LAK on r2SCAN geometries run on amorphous oxide with a metal composition of In:Ga:Zn = 1:1:4, O atom (bonded to 1 In, 1 Ga and 2 Zn; 3.93 Å from the defect) at interstitial H (charge +1; as a hydroxyl; nearest metals Zn at 2.4 Å, Ga at 2.5 Å, Zn at 2.7 Å, Zn at 2.7 Å and Zn at 2.7 Å) (remark: such values missed their lab check; a learned potential made the glass; includes a lasting rearrangement of the glass) finished: ¹⁷O quadrupole coupling constant (C_Q) = 3.35 MHz